When Al1 Ga3 P4 [P3m1] (uniaxial strain ε = +2% along [0001]) is calculated with GW (G0W0@PBEsol), the theoretical energy gap is 1.99 eV.